First-principles data

Task: estimate the SevenNet-l3i5 (machine-learned potential) result for Li substituting for Ga in IrGa4Al [I4/mcm] (1 in 16).
Answer: substitution energy E_sub -0.58 eV

Task: estimate the MACE-MPA-0 (machine-learned potential) result for HfTiZr2Ni2Si6 [Cm].
Answer: enthalpy of formation -0.49 eV atom⁻¹

Task: estimate the PET-OMat-S (machine-learned potential) result for the (100) facet of Zn3Cd2S4Se [Imm2, #44] (slab thickness = 7.9 Å).
Answer: surface energy 0.33 J/m2

Task: estimate the PBEsol result for the (001) facet of Nb2MgS4 [Pnnm, #58] (slab thickness = 8.4 Å).
Answer: surface energy 1.72 J/m2

Q: What does r2SCAN+SOC give for Hf_Ca in SnIn8Ca2 [Cmmm, #65] (site fraction 1/6)?
A: The electronic DOS in a window of about ±0.4 eV centered on the Fermi energy is 0.461 states/eV per atom.

Q: What does r2SCAN give for NiSnSb [R-3m]?
A: The unit cell dimension a is 4.524 Å, the c lattice constant is 21.14 Å, the crystal density is 7.955 g/cc, the average nearest-neighbor distance ⟨d_NN⟩ is 2.670 Å and the minimum interatomic distance is 2.657 Å.

Task: estimate the HSE06 result for Se_S (site 1 of 5) in NaPS3 [P21/m, #11] (site fraction 1/24).
Answer: unit cell dimension a 6.868 Å, b-axis length 8.048 Å, c lattice constant 9.149 Å, average distance from the dopant site to its nearest neighbor 2.140 Å and ΔV_atom/V_atom 0.003 %

Task: estimate the B3LYP result for Cd2SrBaCs4As4 [I-42m, #121].
Answer: V/N 39.6 A^3/atom

Q: What does HSE06 give for Pb substituting for Ga (site 1 of 2) in Zn3Ga2Ge3N8 [Cmm2] (1 in 4) (remark: doubtful: it includes the strain energy of another functional's geometry)?
A: The substitution energy E_sub is 4.22 eV.

Q: What does mBEEF give for the (100) facet of IrMnSrP2 [I-4m2, #119] (slab thickness = 7.9 Å)?
A: The electronic DOS in a window of about ±0.2 eV centered on the Fermi energy is 0.527 states/eV per atom, the spin polarisation in the vicinity of the Fermi level is -20.96 % and the maximum local spin moment is 3.304 μB.

Q: What does r2SCAN give for V_O× (2-fold site) in UK2O4 [I4/mmm, #139] (35-atom host supercell, chemical potentials taken from the elemental phases)?
A: The defect formation energy is 4.45 eV.

Task: estimate the HISS+SOC result for the (010) facet of CeSr2O4 [Pbam, #55] (slab thickness = 5.1 Å).
Answer: valence band maximum below the vacuum level 5.51 eV